| formula | system | method | length of the new Ge-C bond in the product (shorter of two) [Å] | length of the new Ge-C bond in the product (longer of two) [Å] |
|---|---|---|---|---|
| Ge(110), with one H on each top Ge atom | etch step (*Ge)(*GeH)2GeH + CF2(g) → (*Ge)(*GeH)GeH-CF2-*GeH (CF2 inserting into the Ge-Ge chain bond), 1.36 nm² cell | r2SCAN+rVV10 | 2.00 | 2.00 |